Calculated properties

## Mg$_3$BiSb (space group P2$_1$/m, #11)
r2SCAN+rVV10 results
per-axis rms displacement of Mg atoms from equilibrium at 0 K: 0.065 Å
per-axis rms displacement of Bi atoms from equilibrium at 0 K: 0.041 Å
per-axis rms displacement of Sb atoms from equilibrium at 0 K: 0.042 Å

## TaMnFeSn (space group F-43m)
r2SCAN meta-GGA results
per-axis rms displacement of Ta atoms from equilibrium at 0 K: 0.029 Å
per-axis rms displacement of Mn atoms from equilibrium at 0 K: 0.040 Å
per-axis rms displacement of Fe atoms from equilibrium at 0 K: 0.041 Å
per-axis rms displacement of Sn atoms from equilibrium at 0 K: 0.033 Å

## Na$_3$Sr$_2$TaO$_6$ (space group C2/m, #12)
r2SCAN meta-GGA results
per-axis rms displacement of Na atoms from equilibrium at 0 K: 0.067 Å
per-axis rms displacement of Sr atoms from equilibrium at 0 K: 0.039 Å
per-axis rms displacement of Ta atoms from equilibrium at 0 K: 0.028 Å
per-axis rms displacement of O atoms from equilibrium at 0 K: 0.056 Å

## Sr$_2$CaAs$_2$ (space group Ibam, #72)
r2SCAN+rVV10 results
per-axis rms displacement of Sr atoms from equilibrium at 0 K: 0.048 Å
per-axis rms displacement of Ca atoms from equilibrium at 0 K: 0.053 Å
per-axis rms displacement of As atoms from equilibrium at 0 K: 0.047 Å

## Tb(SO$_4$)F·H$_2$O (space group P2$_1$/c, #14)
r2SCAN meta-GGA results
per-axis rms displacement of Tb atoms from equilibrium at 0 K: 0.033 Å
per-axis rms displacement of H atoms from equilibrium at 0 K: 0.154 Å
per-axis rms displacement of S atoms from equilibrium at 0 K: 0.040 Å
per-axis rms displacement of O atoms from equilibrium at 0 K: 0.063 Å
per-axis rms displacement of F atoms from equilibrium at 0 K: 0.060 Å

## BaYCo$_2$O$_5$ (space group P1, #1)
r2SCAN+U results
per-axis rms displacement of Ba atoms from equilibrium at 0 K: 0.037 Å
per-axis rms displacement of Y atoms from equilibrium at 0 K: 0.037 Å
per-axis rms displacement of Co atoms from equilibrium at 0 K: 0.039 Å
per-axis rms displacement of O atoms from equilibrium at 0 K: 0.059 Å

## LiBiF6 (space group R-3)
r2SCAN meta-GGA results
per-axis rms displacement of Li atoms from equilibrium at 0 K: 0.091 Å
per-axis rms displacement of Bi atoms from equilibrium at 0 K: 0.034 Å
per-axis rms displacement of F atoms from equilibrium at 0 K: 0.069 Å

## Cr$_2$As (space group P4/nmm, #129)
r2SCAN meta-GGA results
per-axis rms displacement of Cr atoms from equilibrium at 0 K: 0.047 Å
per-axis rms displacement of As atoms from equilibrium at 0 K: 0.040 Å

## KMgH3 (space group Pm-3m)
r2SCAN meta-GGA results
per-axis rms displacement of K atoms from equilibrium at 0 K: 0.058 Å
per-axis rms displacement of Mg atoms from equilibrium at 0 K: 0.057 Å
per-axis rms displacement of H atoms from equilibrium at 0 K: 0.147 Å

## Ru$_3$Sn$_7$ (space group Im$\bar{3}$m, #229)
r2SCAN meta-GGA results
per-axis rms displacement of Ru atoms from equilibrium at 0 K: 0.034 Å
per-axis rms displacement of Sn atoms from equilibrium at 0 K: 0.037 Å

## AgMgIrF$_6$ (space group P$\bar{3}$1c, #163)
r2SCAN meta-GGA results
per-axis rms displacement of Ag atoms from equilibrium at 0 K: 0.046 Å
per-axis rms displacement of Mg atoms from equilibrium at 0 K: 0.055 Å
per-axis rms displacement of Ir atoms from equilibrium at 0 K: 0.033 Å
per-axis rms displacement of F atoms from equilibrium at 0 K: 0.065 Å

## CeSiO$_4$ (space group I4$_1$/amd, #141)
r2SCAN meta-GGA results
per-axis rms displacement of Ce atoms from equilibrium at 0 K: 0.030 Å
per-axis rms displacement of Si atoms from equilibrium at 0 K: 0.040 Å
per-axis rms displacement of O atoms from equilibrium at 0 K: 0.058 Å